{"formula": "Zn4MnSe4S", "sg": "Imm2", "xc": "r2SCAN meta-GGA", "antiferromagnetic-to-paramagnetic transition temperature [K]": 27, "T_MFA [K]": 181, "paramagnetic Curie–Weiss temperature [K]": -182, "magnon band width [meV]": 19, "speed of the fastest magnons [km/s]": 12}
{"formula": "Ti3Ir2Ga", "sg": "P4/mmm", "xc": "r2SCAN meta-GGA", "antiferromagnetic-to-paramagnetic transition temperature [K]": 153, "T_MFA [K]": 275, "paramagnetic Curie–Weiss temperature [K]": 254, "magnon band width [meV]": 566}
{"formula": "CuSn(NH3)2(OH)6", "sg": "P-1", "xc": "r2SCAN+U+rVV10", "antiferromagnetic-to-paramagnetic transition temperature [K]": 4.3, "T_MFA [K]": 6.6, "paramagnetic Curie–Weiss temperature [K]": -5.5, "magnon band width [meV]": 3.7, "speed of the fastest magnons [km/s]": 2.9, "spin-wave velocity along the slowest direction [km/s]": 0.89}
{"formula": "Li2Co(PO4)F", "sg": "Pnma", "xc": "r2SCAN+U", "antiferromagnetic-to-paramagnetic transition temperature [K]": 14, "T_MFA [K]": 20, "paramagnetic Curie–Weiss temperature [K]": -19, "magnon band width [meV]": 3.8, "speed of the fastest magnons [km/s]": 1.8, "spin-wave velocity along the slowest direction [km/s]": 1.4}